Calculated properties

Formula	System	Method	Remark	Result
amorphous In-Ga oxide (In:Ga = 1:2)	O atom (bonded to 2 In and 1 Ga at 1.89 to 2.15 Å), defect-free, quenched sample 1	LAK on r2SCAN geometries	such values missed their lab check; a learned potential made the glass	¹⁷O NMR quadrupolar coupling parameter C_Q 4.50 MHz
a-InGaZnO (In:Ga:Zn = 2:2:1)	O atom (bonded to 1 In and 2 Ga; 3.89 Å from the defect) at interstitial H (charge +1; as a hydroxyl; nearest metals Ga at 2.4 Å, In at 2.5 Å, Ga at 2.7 Å, Ga at 2.8 Å and In at 3.2 Å)	r2SCAN meta-GGA	such values missed their lab check; a learned potential made the glass	¹⁷O NMR quadrupolar coupling parameter C_Q 4.52 MHz; asymmetry parameter of the nuclear quadrupole interaction 0.68
a-InGaZnO (In:Ga:Zn = 2:1:3)	O atom (bonded to 1 In and 3 Zn at 1.90 to 2.20 Å), quenched sample no. 2, free of defects	LAK on r2SCAN geometries	such values missed their lab check; a learned potential made the glass	¹⁷O NMR quadrupolar coupling parameter C_Q -2.56 MHz
a-InGaZnO$_{4}$ obtained at a quenching rate of 3 K ps⁻¹	O atom (bonded to 1 In and 2 Ga; 3.08 Å from the defect) at an O vacancy (charge 0; the missing O was bonded to 1 Ga and 2 Zn; nearest metals Ga at 1.4 Å, Zn at 1.8 Å, Zn at 1.9 Å, Ga at 2.9 Å and Ga at 3.0 Å)	HSE06 on r2SCAN geometries	such values missed their lab check; a learned potential made the glass	¹⁷O NMR quadrupolar coupling parameter C_Q 5.97 MHz
a-InZnO (In:Zn = 1:1)	O atom (bonded to 1 In and 3 Zn; 2.59 Å from the defect) at an O vacancy (charge 0; the missing O was bonded to 1 In and 3 Zn; nearest metals In at 1.5 Å, Zn at 1.7 Å, Zn at 2.4 Å, Zn at 2.4 Å and In at 3.4 Å)	r2SCAN meta-GGA	such values missed their lab check; a learned potential made the glass	¹⁷O NMR quadrupolar coupling parameter C_Q -3.68 MHz; asymmetry parameter of the nuclear quadrupole interaction 0.33
a-InGaZnO (In:Ga:Zn = 10:1:1)	O atom (bonded to 2 In and 1 Ga; 2.69 Å from the defect) at an O vacancy holding two H (charge 0; as two H on metals; the missing O was bonded to 3 In; nearest metals In at 1.7 Å, In at 2.3 Å, In at 2.3 Å, In at 3.1 Å and In at 3.6 Å)	HSE06 on r2SCAN geometries	such values missed their lab check; a learned potential made the glass	¹⁷O NMR quadrupolar coupling parameter C_Q 4.58 MHz
a-InGaZnO (In:Ga:Zn = 2:1:2)	O atom (bonded to 1 Ga and 3 Zn; 2.48 Å from the defect) at an O vacancy (charge +2; the missing O was bonded to 1 Ga and 3 Zn; nearest metals Ga at 2.1 Å, Zn at 2.2 Å, Zn at 2.3 Å, Zn at 2.7 Å and Zn at 3.2 Å)	r2SCAN meta-GGA	such values missed their lab check; a learned potential made the glass; includes a lasting rearrangement of the glass	¹⁷O NMR quadrupolar coupling parameter C_Q -2.65 MHz; asymmetry parameter of the nuclear quadrupole interaction 0.62
a-InZnO (In:Zn = 1:5)	O atom (neighbours Zn at 1.97 Å (which has 4 O), Zn at 1.98 Å (4 O), Zn at 2.00 Å (3 O), In at 2.14 Å (5 O); 3.66 Å from the defect) at an O vacancy (charge 0; the missing O was bonded to 1 In and 3 Zn; nearest metals Zn at 1.6 Å, Zn at 1.7 Å, In at 2.2 Å, Zn at 2.6 Å and Zn at 3.1 Å)	LAK on r2SCAN geometries	such values missed their lab check; a learned potential made the glass	¹⁷O NMR quadrupolar coupling parameter C_Q -3.02 MHz; asymmetry parameter of the nuclear quadrupole interaction 0.50
amorphous In-Ga-Zn oxide (In:Ga:Zn = 1:3:2)	O atom (bonded to 2 In and 1 Ga at 1.87 to 2.48 Å), defect-free, quenched sample 1	r2SCAN with semicore states	such values missed their lab check; a learned potential made the glass	¹⁷O NMR quadrupolar coupling parameter C_Q 5.06 MHz
a-GaZnO (Ga:Zn = 1:1)	O atom (bonded to 1 Ga and 2 Zn at 1.85 to 1.94 Å), quenched sample no. 2, free of defects	LAK on r2SCAN geometries	such values missed their lab check; a learned potential made the glass	¹⁷O NMR quadrupolar coupling parameter C_Q 4.87 MHz
a-InGaZnO (In:Ga:Zn = 1:2:1)	O atom (bonded to 1 In, 2 Ga and 1 Zn; 3.17 Å from the defect) at an O vacancy (charge 0; the missing O was bonded to 1 Ga and 3 Zn; nearest metals Zn at 1.5 Å, Zn at 1.6 Å, Zn at 1.6 Å, Ga at 2.7 Å and In at 3.5 Å)	LAK on r2SCAN geometries	such values missed their lab check; a learned potential made the glass	¹⁷O NMR quadrupolar coupling parameter C_Q -1.42 MHz
a-InGaO (In:Ga = 2:1)	O atom (bonded to 3 In at 2.06 to 2.17 Å), quenched sample no. 2, free of defects	r2SCAN meta-GGA	such values missed their lab check; a learned potential made the glass	¹⁷O NMR quadrupolar coupling parameter C_Q 4.31 MHz; asymmetry parameter of the nuclear quadrupole interaction 0.67